Compound	Space group	Case	Theory	Theoretical E<sub>gap</sub> [eV]
In<sub>4</sub>CuO<sub>7</sub>	C2/m, no. 12	pressurized to 16 GPa	HSE06	0.0
Ta<sub>3</sub>W	Immm, no. 71	shear strain of +1.8% between the [100] and [010] directions	HSE12s+SOC	0.0